DFT results

Compound, Space group, Method, Computed bandgap energy [eV]
ZrTa₂Tc₃, "P4/mmm, no. 123", DFT (r2SCAN), 0.0
Ba₂AgBiO₆, "Fm3̄m, no. 225", DFT (r2SCAN), 0.0
Li₂CrHfS₄, "P2/m, no. 10", hybrid DFT (HSE06), 0.5
La₄Te₃S₄, "C2/m, no. 12", hybrid DFT (HSE06), 2.4
TlU(AsO₄)₂, "P3̄m1, no. 164", hybrid DFT (HSE06), 3.6
Cs₂Y₂PaSe₆, "C2/m, no. 12", r²SCAN+rVV10, 0.8
MgCrP₂O₇, "C2, no. 5", hybrid DFT (HSE06), 4.1
LuY₃S₄, "C2/m, no. 12", hybrid DFT (HSE06), 0.0